First-principles data

Q: What does PBEsol ΔSCF on r2SCAN+rVV10 geometries give for a surface Zr atom (bonded to 6 O, and to N of the adsorbate; 1.2 Å below the adsorbate-free surface's top heavy atom) beside the adsorbed product of the step O-Hf(C5H5)(NMe2)2* + H2O → O-Hf(C5H5)(NMe2)(OH)* + HNMe2 (earlier: HfCp(NMe2)3 binds at O-H and loses NMe2 as HNMe2) on ZrO2(-111) (monoclinic, hydroxylated, bridging OH at 4.5 nm⁻²) (coverage 0.75 per nm²) (remark: its lab check passed, but had no case like this; the product may have lower forms; less sure for a transition metal in a compound)?
A: The zirconium 3d5/2 core-electron binding energy shift (ΔCEBE) from the same level in the substrate is 0.17 eV.

Q: What does HSE06 ΔSCF on r2SCAN+rVV10 geometries give for a Zr atom (in C8H26N4Zr; bonded to 4 N, and to 2 O of the surface) of reacted Zr(NMe2)4 (turned into C8H26N4Zr (with H2 from the slab, on O)) on amorphous SiO2 with a surface OH density of 4.1 nm⁻² (coverage 0.69 per nm²) (remark: not checked against measurements; one small patch, and a learned potential made the glass; the surface is metastable, as it has a lower form; other products may be lower; less sure for a transition metal in a compound)?
A: The core-level Zr 3d5/2 binding-energy shift (relative to Zr bonded to 4 N in gaseous Zr(NMe2)4) is 1.35 eV.